Simulation summary

Formula	Symmetry	Case	Method	Remark	Substitutional energy [eV]
KF	Pm-3m	Cl substituting for F, 1 in 16	HSE06 hybrid DFT	-	2.08
monoclinic Sc6As5Te	C2/m, no. 12	gallium-for-scandium substitution (Ga_{Sc}) (site 2 of 2), 1 in 18	HSE06 hybrid DFT	doubtful: it includes the strain energy of another functional's geometry	3.75
B1 YN	-	gold-for-yttrium substitution (Au_{Y}), 1 in 16	HSE06 hybrid DFT	doubtful: it includes the strain energy of another functional's geometry	8.08
ZrWMo2S8	P3m1	La substituting for Zr, 1 in 4	HSE06 hybrid DFT	doubtful: it includes the strain energy of another functional's geometry	2.46
A15 Nb3Si	-	cadmium-for-niobium substitution (Cd_{Nb}), 1 in 24	r2SCAN meta-GGA	-	1.08
minium (Pb3O4)	-	antimony-for-lead substitution (Sb_{Pb}) (6-fold site), 1 in 12	r2SCAN meta-GGA	doubtful	-1.53
hexagonal LiNaCO3	P-62m, no. 189	nitrogen-for-oxygen substitution (N_{O}) (5-fold site), 1 in 18	PBEsol+D3	doubtful: it includes the strain energy of another functional's geometry	4.11
monoclinic Ga4In4SSe7	Cm, no. 8	cadmium-for-gallium substitution (Cd_{Ga}) (site 1 of 4), 1 in 8	rVV10	-	0.62
YAgS2	P3m1	Cd substituting for Ag, 1 in 9	HSE06 hybrid DFT	doubtful: it includes the strain energy of another functional's geometry	1.25
TiPt12Sn3	P4/mmm	In substituting for Sn (site 1 of 2), 1 in 6	r2SCAN meta-GGA	-	-0.44
tetragonal Sn2Ni9Sb	P4/mmm, no. 123	platinum-for-nickel substitution (Pt_{Ni}) (site 4 of 4), 1 in 36	MACE-MPA-0 (machine-learned potential)	-	-0.14
Fe2Zr3Si4	C2/m	Ti substituting for Zr (13-fold site), 1 in 9	MACE-MPA-0 (machine-learned potential)	-	0.34
trigonal VHf2C3	P-3m1, no. 164	nitrogen-for-carbon substitution (N_{C}) (next to 3 Hf and 3 V), 1 in 12	LAK	doubtful: it includes the strain energy of another functional's geometry	-1.69
trigonal Zn2HgS2Te	P3m1, no. 156	selenium-for-tellurium substitution (Se_{Te}) (next to 4 Zn), 1 in 8	mBEEF	doubtful: it includes the strain energy of another functional's geometry	-0.60
monoclinic Ga2TiZr2	C2/m, no. 12	scandium-for-titanium substitution (Sc_{Ti}), 1 in 7	r2SCAN meta-GGA	-	0.04
orthorhombic FrTe	Pbam, no. 55	selenium-for-tellurium substitution (Se_{Te}), 1 in 16	r2SCAN meta-GGA	-	-0.06
4H-SiC	P63mc, no. 186	niobium-for-silicon substitution (Nb_{Si}) (site 1 of 2), 1 in 16	r²SCAN+rVV10	-	3.44
TiNbWAl9	Cm	Mo substituting for Nb, 1 in 5	DFT (PBEsol)	-	0.53
hexagonal AlIrCeH2	P63/mmc, no. 194	fluorine-for-hydrogen substitution (F_{H}), 1 in 12	HSE06 hybrid DFT	doubtful: the cells may be in different spin or electronic states, so their differences needn't come from the stated change	-7.70
tetragonal Nb5Ba2O9	P4/mmm, no. 123	silver-for-niobium substitution (Ag_{Nb}) (5-fold site), 1 in 10	PET-OMAD-S (machine-learned potential)	-	3.89
tetragonal GaZn2AgSe4	I-42m, no. 121	phosphorus-for-selenium substitution (P_{Se}), 1 in 16	HSE06 hybrid DFT	doubtful: it includes the strain energy of another functional's geometry	2.12
rhombohedral Ga4PtRu3	R-3m, no. 166	silicon-for-gallium substitution (Si_{Ga}) (14-fold site), 1 in 16	r2SCAN meta-GGA	-	-0.53
trigonal Hg2SeTe	P3m1, no. 156	bromine-for-tellurium substitution (Br_{Te}) (site 1 of 3), 1 in 9	WC	-	-0.08
monoclinic Cu2SiS3	-	vanadium-for-silicon substitution, 1 in 6	r²SCAN+rVV10	-	-0.82
orthorhombic Cd2GeAs4	Pnma, no. 62	mercury-for-cadmium substitution (Hg_{Cd}), 1 in 8	DFT-LDA	-	0.32
monoclinic AlGaInSb3	P2, no. 3	silicon-for-indium substitution (Si_{In}), 1 in 4	r²SCAN+D3(BJ)	doubtful	1.47
rhombohedral Al6C3N2	R-3m, no. 166	titanium-for-aluminum substitution (Ti_{Al}) (next to 1 N), 1 in 24	r²SCAN+D3(BJ)-ATM	-	0.17
Cd2Zn2S3Se	R3m	In substituting for Cd (site 1 of 2), 1 in 8	PET-OMat-S (machine-learned potential)	-	0.55
half-Heusler ZrPdGe	F-43m	Hf substituting for Zr, 1 in 8	HSE06 hybrid DFT	doubtful: it includes the strain energy of another functional's geometry	0.22
rhombohedral HfLa2CaO6	R3, no. 146	vanadium-for-hafnium substitution, 1 in 4	HSE06 hybrid DFT	doubtful: two programs disagree under PBEsol	3.21
rhombohedral Ge2SeTe	R3m, no. 160	bismuth-for-tellurium substitution (Bi_{Te}), 1 in 7	PET-OMat-S (machine-learned potential)	-	1.00
tetragonal Sn2GaMg9	P4/mmm, no. 123	indium-for-tin substitution (In_{Sn}), 1 in 8	HSE06 hybrid DFT	doubtful: it includes the strain energy of another functional's geometry	0.24